{"formula": "Sn3S3TeSe2", "case": "sheet", "xc": "SevenNet-l3i5 (machine-learned potential)", "remark": "doubtful: the cell and its end members may not have kept one structure", "ΔE_mix vs. isostructural 2D SnSSe and 2D SnSTe [meV atom⁻¹]": 4.802}